Simulation summary

a freestanding (011)-oriented monoclinic Hf$_{0.5}$Zr$_{0.5}$O$_{2}$ (P21/c) thin film with a thickness of 8 cation layers (alternating Hf and Zr planes, 3 HF adsorbed per 38 Å² cell on each surface) was studied in one-shot HSE06 on r2SCAN+rVV10 orbitals and geometries (remark: this method missed its lab check; sensitive to the arrangement of H; the k-mesh can miss a band edge), where its bulk-based ionization potential (IP) of the surface with higher E$_{vac}$ equals 8.60 eV and its bulk-referenced IP of the surface with the lower vacuum energy equals 8.54 eV.